First-principles data

RPBE on rescaled r²SCAN geometries run on AuAl2 [Fm-3m], interstitial He, under 1 bar of He, if no compound forms (remark: not checked against measurements) finished: log₁₀ solubility of He (He/host atomic ratio) at 100 °C = -22.6, log₁₀ solubility of He (He/host atomic ratio) at 400 °C = -15.5, log₁₀ solubility of He (He/host atomic ratio) at 800 °C = -12.2